At the DFT-r2SCAN level, Ba2BiV3O11 (P21/c, #14) shows a mean Bader basin volume (Ba) of 24.4 Å³, a mean Bader basin volume (Bi) of 18.1 Å³, a mean Bader basin volume (V) of 7.5 Å³ and a mean Bader basin volume (O) of 16.0 Å³. At the r2SCAN+rVV10 level, PbSn3S4 (Pm, #6) shows a mean Bader basin volume (Pb) of 23.7 Å³, a mean Bader basin volume (Sn) of 22.4 Å³ and a mean Bader basin volume (S) of 26.4 Å³. At the DFT-r2SCAN level, Mg2PdSn2 (I41/amd, #141) shows a mean Bader basin volume (Mg) of 6.8 Å³, a mean Bader basin volume (Pd) of 28.9 Å³ and a mean Bader basin volume (Sn) of 32.3 Å³. At the r2SCAN+rVV10 level, BiSbF8 (P21/m, #11) shows a mean Bader basin volume (Bi) of 16.0 Å³, a mean Bader basin volume (Sb) of 8.2 Å³ and a mean Bader basin volume (F) of 14.8 Å³. According to DFT-r2SCAN, ZrTi2Ru3 (P4/mmm) has a mean Bader basin volume (Zr) of 12.6 Å³, a mean Bader basin volume (Ti) of 9.3 Å³ and a mean Bader basin volume (Ru) of 20.3 Å³. At the DFT-r2SCAN level, NiRuCuGe (F-43m, #216) shows a mean Bader basin volume (Ni) of 11.0 Å³, a mean Bader basin volume (Ru) of 15.2 Å³, a mean Bader basin volume (Cu) of 10.3 Å³ and a mean Bader basin volume (Ge) of 12.5 Å³. At the r2SCAN+U level, TlLa2FeO6 (P21/c, #14) shows a mean Bader basin volume (La) of 18.1 Å³, a mean Bader basin volume (Fe) of 7.6 Å³, a mean Bader basin volume (Tl) of 14.9 Å³ and a mean Bader basin volume (O) of 13.1 Å³. At the r2SCAN+rVV10 level, CaIn2Bi (I-4m2) shows a mean Bader basin volume (Ca) of 15.0 Å³, a mean Bader basin volume (In) of 29.4 Å³ and a mean Bader basin volume (Bi) of 36.2 Å³. At the DFT-r2SCAN level, MnPd3Cu4 (I4/mmm) shows a mean Bader basin volume (Mn) of 11.2 Å³, a mean Bader basin volume (Pd) of 15.9 Å³ and a mean Bader basin volume (Cu) of 11.7 Å³. At the DFT-r2SCAN level, Sc7Au2Te2 (Imm2) shows a mean Bader basin volume (Sc) of 14.2 Å³, a mean Bader basin volume (Au) of 39.3 Å³ and a mean Bader basin volume (Te) of 37.9 Å³. According to r2SCAN+rVV10, Sr6P3O (Cmc21, #36) has a mean Bader basin volume (Sr) of 22.9 Å³, a mean Bader basin volume (P) of 49.5 Å³ and a mean Bader basin volume (O) of 22.5 Å³. At the DFT-r2SCAN level, gallium niobate (Pnc2, #30) shows a mean Bader basin volume (Ga) of 7.1 Å³, a mean Bader basin volume (Nb) of 9.0 Å³ and a mean Bader basin volume (O) of 11.9 Å³. At the r2SCAN+rVV10 level, BaCa2GeBr8 (P2/m, #10) shows a mean Bader basin volume (Ba) of 27.9 Å³, a mean Bader basin volume (Ca) of 14.1 Å³, a mean Bader basin volume (Ge) of 17.9 Å³ and a mean Bader basin volume (Br) of 40.8 Å³. According to DFT-r2SCAN, zirconium monoarsenide (R3m, #160) has a mean Bader basin volume (Zr) of 15.0 Å³ and a mean Bader basin volume (As) of 26.0 Å³. According to DFT-r2SCAN, LiCmO2 (P21/c, #14) has a mean Bader basin volume (Li) of 3.0 Å³, a mean Bader basin volume (Cm) of 16.9 Å³ and a mean Bader basin volume (O) of 14.2 Å³. According to DFT-r2SCAN, YMgAl4 (P-3m1, #164) has a mean Bader basin volume (Y) of 17.0 Å³, a mean Bader basin volume (Mg) of 7.2 Å³ and a mean Bader basin volume (Al) of 22.8 Å³. At the DFT-r2SCAN level, ZrPtAl2 (Cmcm) shows a mean Bader basin volume (Zr) of 15.2 Å³, a mean Bader basin volume (Pt) of 32.5 Å³ and a mean Bader basin volume (Al) of 10.3 Å³. According to DFT-r2SCAN, Gd6Co2Ga (Immm) has a mean Bader basin volume (Gd) of 24.1 Å³, a mean Bader basin volume (Co) of 24.3 Å³ and a mean Bader basin volume (Ga) of 35.6 Å³. According to DFT-r2SCAN, Ti2NiPd6 (Fmmm) has a mean Bader basin volume (Ti) of 9.1 Å³, a mean Bader basin volume (Ni) of 11.9 Å³ and a mean Bader basin volume (Pd) of 16.7 Å³. According to DFT-r2SCAN, Sc4GaSnO (Cmcm) has a mean Bader basin volume (Sc) of 12.4 Å³, a mean Bader basin volume (Ga) of 35.0 Å³, a mean Bader basin volume (Sn) of 39.2 Å³ and a mean Bader basin volume (O) of 12.1 Å³. According to r2SCAN+U, Na2BaPuCl8 (P2/m) has a mean Bader basin volume (Na) of 10.1 Å³, a mean Bader basin volume (Ba) of 28.1 Å³, a mean Bader basin volume (Pu) of 18.1 Å³ and a mean Bader basin volume (Cl) of 36.2 Å³. At the DFT-r2SCAN level, Nb3Fe8Ni (R3m) shows a mean Bader basin volume (Nb) of 14.5 Å³, a mean Bader basin volume (Fe) of 12.5 Å³ and a mean Bader basin volume (Ni) of 13.7 Å³. According to r2SCAN+U, K2MnO4 (Pnma) has a mean Bader basin volume (K) of 19.0 Å³, a mean Bader basin volume (Mn) of 7.3 Å³ and a mean Bader basin volume (O) of 17.3 Å³. According to DFT-r2SCAN, MgAg12Zn6 (R-3, #148) has a mean Bader basin volume (Mg) of 6.0 Å³, a mean Bader basin volume (Ag) of 18.3 Å³ and a mean Bader basin volume (Zn) of 13.9 Å³.